Calculated properties

Task: estimate the DD-PBE0 on HSE06 geometries result for a niobium–lanthanum defect pair (NbZr–LaZr) in monoclinic zirconium dioxide in #14 (charge +1, spin 1/2, about C1 symmetry, nucleus: Zr with 7 O at 2.03 to 2.26 Å, 2.26 Å from the atom with the most spin) (remark: a lower, rearranged state exists; the isotropic part lacks core polarization).
Answer: b(⁹¹Zr) (axial hf coupling, A∥ = a + 2b) 0.19 MHz